With DFT-LDA, we obtain for SnMgO<sub>2</sub> in P4/nmm a volume of 14 Å³/atom. Calculations on Y10NiHg3 in P63/mmc with GGA-PBE yield a formation energy of -0.3 eV/atom.